DFT results

Tl2GeTeO6 (#146) by r²SCAN → formation energy -1.29 eV atom⁻¹
ZrMoGe (#62) by r²SCAN → formation energy -0.65 eV atom⁻¹
sodium niobate (NaNbO3) (#33) by r²SCAN → formation energy -2.74 eV atom⁻¹ [measured: NaNbO3 (Pbcm): formation enthalpy = -1315.9 kJ/mol (298 K)]
La4SbSe2S (#139) by PBE → formation energy -1.83 eV atom⁻¹
ScPtAs (#186) by r²SCAN → formation energy -1.18 eV atom⁻¹
strontium hexafluorosilicate (SrSiF6) (#166) by r²SCAN → formation energy -3.81 eV atom⁻¹
EuZnBi2 (#139) by r2SCAN+rVV10 → formation energy -0.56 eV atom⁻¹
LiCr2SbO6 (#31) by r²SCAN → formation energy -2.11 eV atom⁻¹
Rb2SbBrCl4 (#8) by r2SCAN+rVV10 → formation energy -1.65 eV atom⁻¹
Hf3Ta2Ir3 (#63) by r²SCAN → formation energy -0.67 eV atom⁻¹
Ca2MnO3 (#70) by r2SCAN+U → formation energy -2.83 eV atom⁻¹
Zr3B4Cl2 (#164) by PBE → formation energy -1.25 eV atom⁻¹